First-principles data

1. Ca2PbZrO6(101) surface (space group P-1, triclinic): r²SCAN surface energy 1.02 J/m2